Calculated properties

Crystal, Space group, System, Functional, E_strain [meV atom⁻¹], Average in-plane stress (σxx + σyy)/2 (tensile > 0) [GPa]
rutile tin dioxide, No. 136, (110) in-plane biaxial strain of +2.4%, PBE, 19.66, 9.937